First-principles data

Mo13Nb3 (Amm2), at 20 GPa / DFT-PBEsol / density of states N(E) averaged over approximately EF ± 0.4 eV 0.537 states/eV per atom
VCo3 (P63/mmc), -3% biaxial strain in the (10-10) plane, other dimensions held / DFT-r2SCAN / density of states N(E) averaged over approximately EF ± 0.4 eV 0.744 states/eV per atom / energy difference ΔE with respect to the unstrained lattice 43.11 meV atom⁻¹ / avg. in-plane stress (+ = tension) -23.71 GPa
MoNbSeTe3 (P-6m2) / r2SCAN+rVV10 / density of states N(E) averaged over approximately EF ± 0.4 eV 0.519 states/eV per atom
InAg2SeS2 (Cc), +3% biaxial strain in (001), no Poisson relaxation / DFT-PBEsol (remark: doubtful: the average over energy may be far from the value at the Fermi level itself, and can even change the other way) / density of states N(E) averaged over approximately EF ± 0.4 eV 0.488 states/eV per atom
PtPdTi10 (C2/m) / TM / density of states N(E) averaged over approximately EF ± 0.4 eV 1.393 states/eV per atom
Ti2MgO4 (Cmcm), ε_biax = -3% in the (001) plane / DFT-r2SCAN / density of states N(E) averaged over approximately EF ± 0.4 eV 0.391 states/eV per atom / energy difference ΔE with respect to the unstrained lattice 24.73 meV atom⁻¹ / avg. in-plane stress (+ = tension) -13.69 GPa
W2Al2O7 (C2/m), at 5 GPa / LDA+SOC / density of states N(E) averaged over approximately EF ± 0.4 eV 0.242 states/eV per atom
Al2Fe9Ge (P-3m1) / DFT-PBEsol / density of states N(E) averaged over approximately EF ± 0.4 eV 0.697 states/eV per atom / spin polarization P close to the Fermi level -32.55 % / G_Hill 70.83 GPa / E_Hill 189.3 GPa / C11 339.1 GPa / C12 139.0 GPa
Rh2SrSiGe (Cm) / SCAN / density of states N(E) averaged over approximately EF ± 0.4 eV 0.306 states/eV per atom
CdMnGe (P4/nmm), on the lattice of CdMnSi / r2SCAN+rVV10 / density of states N(E) averaged over approximately EF ± 0.4 eV 0.507 states/eV per atom
Fe3Co2Ni7 (C2) / mBEEF / density of states N(E) averaged over approximately EF ± 0.4 eV 0.522 states/eV per atom / spin polarization P close to the Fermi level -46.61 % / maximum spin magnetic moment on a single atom 3.056 μ_B
TiTaNbHfC4 (P-1), -2.4% biaxial strain in (100), no Poisson relaxation / HSE12 / density of states N(E) averaged over approximately EF ± 0.4 eV 0.207 states/eV per atom